Computed values

Ag5NiIr (space group Cm, monoclinic) was studied in LDA, where its D(E) averaged from about 0.4 eV below to about 0.4 eV above EF equals 0.820 states/eV per atom.

Neutral antisite tantalum on the scandium sublattice (Ta_Sc) in Fe4TaSc (space group F-43m, cubic) (cell size N_atoms = 24) was studied in PBEsol, where its D(E) averaged from about 0.4 eV below to about 0.4 eV above EF equals 1.041 states/eV per atom, its spin polarisation of the electronic states near the Fermi level equals -12.33 %, its total spin magnetic moment of the cell equals 23.63 μB and its highest spin moment of any atom equals 1.721 μB.

Within HSE06, I substituting for Se in a sheet of Ga2SeS (1 in 8) is found to have a theoretical largest gap near EF of 1.640 eV, a theoretical occupied-unoccupied gap of 0.776 eV, a total spin magnetic moment of the cell of 1 μB and a highest spin moment of any atom of 0.128 μB.

ordered NaCl0.8Br0.2(110) (space group C2/m, monoclinic) (3.8 Å thick layer) was studied in r2SCAN+D4, where its conduction band minimum below the vacuum level equals 1.95 eV.

InCs2Cl5 (space group I4mm, tetragonal) was studied in HSE06, where its theoretical energy gap equals 5.04 eV.

Mg4Rb3CsP4 (space group I4mm, tetragonal) was studied in LDA (remark: doubtful: it includes the strain energy of another functional's geometry), where its mixing energy relative to CsMgP and RbMgP in the P4/nmm structure equals 3.056 meV atom⁻¹.

Within LAK, TlSrO2Br (space group P2_1/m, monoclinic) (remark: doubtful: it includes the strain energy of another functional's geometry) is found to have a formation enthalpy of -1.79 eV atom⁻¹.

Neutral antisite aluminum on the scandium sublattice (Al_Sc) in Al3AgSc3Ge2 (space group P31m, trigonal) (cell size N_atoms = 27) was studied in r2SCAN, where its mean outward relaxation of the nearest neighbours around the defect equals -0.025 Å and its maximum change in position of a host atom equals 0.428 Å.

Neutral antisite copper on the lanthanum sublattice (Cu_La) (20-fold site) in Cu2Ir7La3 (space group C2/m, monoclinic) (relative to the pure elements, supercell of 36 atoms) was studied in HSE06 (remark: doubtful: it includes the strain energy of another functional's geometry), where its formation enthalpy equals 5.08 eV.

InCu3Au2(10-10) (space group P-62m, hexagonal) (8.5 Å thick layer) was studied in r2SCAN+SOC, where its work function equals 4.96 eV.

Within SCAN+rVV10, iridium-site iron (Fe_Ir) in Pt2Ir (space group P-3m1, trigonal) (1/9 substitution) (remark: doubtful: it includes the strain energy of another functional's geometry) is found to have a ΔE_sub of -1.38 eV.

Within HSE06+D3, a sheet of HgNO3I (space group Pnma, orthorhombic) (2 ML) is found to have an avg. NN distance rNN of 1.712 Å, a height difference Δz between the highest and lowest atoms of 10.12 Å and an average layer spacing d_avg of 6.368 Å.

Within r2SCAN, LaMg8 (space group I4/mmm, tetragonal) is found to have a D(E) averaged from about 0.2 eV below to about 0.2 eV above EF of 0.388 states/eV per atom.

Within r2SCAN, Ga2S2Se (space group I41md) is found to have a compression modulus of 32 GPa.

A neutral Nb vacancy in Nb2MoRu (space group P4/mmm) (32-atom cell, from the pure elements) was studied in HSE06 (remark: doubtful: it includes the strain energy of another functional's geometry), where its formation enthalpy equals 4.55 eV.

TaMoRh8 (space group Cmmm) was studied in PET-OMat-S (machine-learned potential), where its cell volume per atom equals 14.6 A^3/atom.

A sheet of SnTiSe4 (space group C2/m, monoclinic) (4 ML) was studied in TM, where its work function equals 5.84 eV.

Within r2SCAN+D3(BJ), a sheet of TiZr2S4Se2 (space group Cm, monoclinic) (2 ML) (remark: doubtful) is found to have a cleavage energy Ecl of 0.38 J m-2.

Within BEEF-vdW, Y4SeS2(11-20) (space group R-3m, rhombohedral) (3.8 Å thick layer) is found to have a D(E) averaged from about 0.2 eV below to about 0.2 eV above EF of 1.047 states/eV per atom.

AlMgB4 (space group P6/mmm, hexagonal) was studied in r2SCAN, where its D(E) averaged from about 0.2 eV below to about 0.2 eV above EF equals 0.104 states/eV per atom.

Silicon-site boron (B_Si) (site 2 of 4) in WSi4C5 (space group P3m1, trigonal) (1/16 substitution) was studied in HSE06, where its D(E) averaged from about 0.4 eV below to about 0.4 eV above EF equals 0.104 states/eV per atom.

Within MACE-MPA-0 (machine-learned potential), Ni2Pt4VTa (space group C222, orthorhombic) is found to have a cell volume per atom of 14.4 A^3/atom.

Within MACE-MPA-0 (machine-learned potential), YPt2Al (space group P63/mmc) is found to have a cell volume per atom of 19.1 A^3/atom.

Within HSE06+D3(BJ), molybdenum-site tungsten (W_Mo) (site 3 of 4) in Mo4TaSe10 (space group P1, triclinic) (1/8 substitution) is found to have a D(E) averaged from about 0.4 eV below to about 0.4 eV above EF of 0.238 states/eV per atom.